Task: estimate the r2SCAN+rVV10 with HSE06 band edges result for H in an interstitial position in bismuth oxyiodate (Pca21) (in equilibrium with the phases into which the crystal would decompose).
Answer: ΔEf(q = +1) with the Fermi energy at the VBM -0.87 eV and ΔEf(q = -1) with the Fermi energy at the VBM 3.91 eV

Q: What does DD-RSH-CAM give for a Cr-on-Cu substitution in CuBSe2 (Pna21)?
A: The ε(1+/0) − Ev is 0.98 eV and the Ec − ε(1+/0) is 1.90 eV.

Task: estimate the DD-RSH-CAM result for K on C's site in 4H-SiC (P63mc) (site 2b at 1/3 2/3 0.44) (remark: further charges may be stable).
Answer: ε(3+/2+) − Ev 1.15 eV, Ec − ε(3+/2+) 2.21 eV, ε(2+/1+) − Ev 1.73 eV, Ec − ε(2+/1+) 1.63 eV, ε(1+/0) − Ev 2.36 eV and Ec − ε(1+/0) 1.00 eV

Q: What does DFT-r2SCAN give for the (001) face of D0a NbNi3 (outermost layer 2 Ni, subsurface Ni)?
A: The Δz of surface Ni (positive away from the slab center) is -0.08 Å.

Task: estimate the r2SCAN+rVV10 with HSE06 band edges result for Al vacancy in GaAlSb2 (R3m).
Answer: ε(0/1-) − Ev 0.03 eV, Ec − ε(0/1-) 1.02 eV, ε(1-/2-) − Ev 0.50 eV, Ec − ε(1-/2-) 0.55 eV, ε(2-/3-) − Ev 0.71 eV and Ec − ε(2-/3-) 0.34 eV

Task: estimate the r2SCAN with HSE06 band edges result for an Al self-interstitial in 2H-cuprous aluminate (P63/mmc) (in the growth that favours it most).
Answer: energy of defect formation with the Fermi level at the gap centre 9.10 eV

Q: What does r2SCAN with HSE06 band edges give for a vacancy on the Zr sublattice in Mg4ZrN4 (P-1) (in the growth that favours it most) (remark: further charges may be stable)?
A: The ΔEf(q = +4) with the Fermi energy at the VBM is 0.85 eV, the ΔEf(q = +3) with the Fermi energy at the VBM is 1.61 eV, the ΔEf(q = +2) with the Fermi energy at the VBM is 2.27 eV, the ΔEf(q = +1) with the Fermi energy at the VBM is 3.61 eV, the ΔEf(q = 0) with the Fermi energy at the VBM is 5.69 eV and the ΔEf(q = -1) with the Fermi energy at the VBM is 7.60 eV.

Task: estimate the DFT-HSE06 result for a pair made of an Al-on-Hf substitution and a Ba-on-Hf substitution in monoclinic hafnia (P21/c) (remark: shallow levels aren't counted).
Answer: q_min (most negative stable charge) -3 e

Task: estimate the r2SCAN with HSE06 band edges result for a vacancy on the O sublattice in CaZrV2O8 (I-4m2) (site 8i at 0.32 0 0.06) (remark: further charges may be stable).
Answer: zero-phonon line energy E_ZPL for capture of a hole by the defect with charge +1 3.03 eV, reorganization energy for hole capture by the q = +1 defect 0.96 eV, mean phonon energy of the q → q + 1 hole-capture transition with q = +1 77 meV, Huang–Rhys factor (lower bound) for hole capture in the +1 charge state 12.5, classical barrier for nonradiative hole capture in charge state +1 1.11 eV and luminescence peak if a centre of charge +1 captures a hole radiatively 2.07 eV

Q: What does DFT-r2SCAN give for the (11-21) surface of ScCuGe (P-62m) (ending in 2 Ge over 2 Sc)?
A: The work function Φ is 4.28 eV.

Q: What does DFT-HSE06 give for a pair made of a B-on-Si substitution and N on the O site in sinoite (disilicon dinitride oxide)?
A: The magnetic moment (q = +1) is 1 μ_B, the magnetic moment (q = 0) is 2 μ_B, the magnetic moment (q = -1) is 1 μ_B and the magnetic moment (q = -2) is 0 μ_B.

Task: estimate the DFT-HSE06 result for the (112) face of Sr3AlHO4 (I4/mcm) (outermost layer a half layer of Sr4O2, subsurface 2 O, from the bulk band edges).
Answer: ionization energy 3.68 eV

Task: estimate the DFT-r2SCAN result for a neutral vacancy on the O sublattice in La2MnAgAs2O2 (P-4m2) (site 1d at 0 0 0.5, O-rich).
Answer: defect formation enthalpy ΔHf 4.55 eV

Q: What does r2SCAN with HSE06 band edges give for a Te-on-Sb substitution in Hf2Pd2AlSb (I-42d)?
A: The ε(1+/0) − Ev is 0.67 eV and the Ec − ε(1+/0) is 0.01 eV.

Q: What does r2SCAN+rVV10 give for the (011) face of CuSeO4·5H2O (P-1) (outermost layer O (out of OH2), subsurface 2 H (out of OH2) and H)?
A: The sphere-integrated magnetisation of the outermost copper atoms is 0.74 μ_B.

Task: estimate the DFT-r2SCAN result for a neutral vacancy on the Mn sublattice in HfMn (Fd-3m) (site 16c at 0 0 0, Mn-rich).
Answer: defect formation enthalpy ΔHf 2.20 eV

Task: estimate the r2SCAN+rVV10 with HSE06 band edges result for a vacancy on the La sublattice in La3Au3Bi4 (I-43d).
Answer: unpaired electron count at charge 0 1, unpaired electron count at charge -1 0.00, unpaired electron count at charge -2 1 and unpaired electron count at charge -3 0.00

Task: estimate the DFT-r2SCAN result for rock-salt CrN (Fm-3m).
Answer: magnetic moment per atom 0.00 μB per atom

Q: What does r2SCAN+rVV10 with HSE06 band edges give for a Li-on-Sr substitution in Sr3AlP3 (Cmce) (site 8f at 0 0.17 0.15) (remark: further charges may be stable)?
A: The unpaired electron count at charge 0 is 1 and the unpaired electron count at charge -1 is 0.00.

Q: What does DFT-HSE06 give for interstitial H in InNbO4 (P2/c) (remark: further charges may be stable)?
A: The zero-phonon line energy E_ZPL for capture of a hole by the defect with charge 0 is 4.30 eV, the reorganization energy for hole capture by the q = 0 defect is 0.94 eV, the mean phonon energy of the q → q + 1 hole-capture transition with q = 0 is 84 meV, the Huang–Rhys factor (lower bound) for hole capture in the 0 charge state is 11.1, the classical barrier for nonradiative hole capture in charge state 0 is 3.00 eV and the luminescence peak if a centre of charge 0 captures a hole radiatively is 3.36 eV.

Task: estimate the DFT-HSE06 result for a chemically disordered alloy of CaRh0.5V1.5O4 (P21/c).
Answer: calculated band-gap energy 2.65 eV

Q: What does r2SCAN+rVV10 with HSE06 band edges give for Se on As's site in anorpiment (As2S3) (P-1) (site 2i at 0.06 0.14 0.33)?
A: The ZPL (e⁻ capture at q = 0) is 1.40 eV, the Franck–Condon shift for electron capture at charge 0 is 0.61 eV, the mean phonon energy of the q → q − 1 electron-capture transition with q = 0 is 22 meV, the configuration-coordinate crossing-point barrier for electron capture by the 0 charge state is 0.25 eV, the Eem (radiative e⁻ capture, initial charge 0) is 0.79 eV and the emission FWHM at room temperature for electron capture in charge state 0 is 0.43 eV.

Task: estimate the DFT-r2SCAN result for the (10-10) surface of Tb3WO6(BO3) (P63) (ending in O over O and O).
Answer: surface energy γ 1.44 J/m^2

Task: estimate the DFT-HSE06 result for a pair made of an As-on-Si substitution and a Mg-on-Si substitution in quartz (silica) (P3221) (remark: As_Si–Mg_Si(-3) has rearranged away from the named sites; the host may rearrange around As_Si–Mg_Si(-3); As_Si–Mg_Si(-3) may not be converged).
Answer: metastable ε(2-/3-) − Ev 6.28 eV and metastable Ec − ε(2-/3-) 1.50 eV